First-principles data

* HfNiP (010) surface in Pnma, no. 62, t_film = 3.7 Å: r2SCAN N(E) within ~0.2 eV of E_F 0.676 states/eV per atom
* VPt4Pd2 in C2/m, (110) surface, 3.5 Å film: r2SCAN N(E) within ~0.2 eV of E_F 0.806 states/eV per atom
* CaRhN in P4/mmm: r2SCAN N(E) within ~0.2 eV of E_F 0.396 states/eV per atom, average v_F 6.919 10⁵ m/s
* BaGa₂IrPt in P4/nmm, no. 129: LDA N(E) within ~0.2 eV of E_F 0.452 states/eV per atom
* ZnZr₅ (110) surface in P4/mmm, no. 123, t_film = 6.7 Å: PBEsol N(E) within ~0.2 eV of E_F 1.426 states/eV per atom
* Ni2AuSn2 in P3m1, (11-20) surface, 6.4 Å film: PBEsol (remark: doubtful) N(E) within ~0.2 eV of E_F 0.627 states/eV per atom
* CrV (111) surface in Fd3̄m, no. 227, t_film = 13.3 Å: PBEsol N(E) within ~0.2 eV of E_F 0.874 states/eV per atom
* CuNiSc (110) surface in I4mm, no. 107, t_film = 6.8 Å: PBEsol N(E) within ~0.2 eV of E_F 0.696 states/eV per atom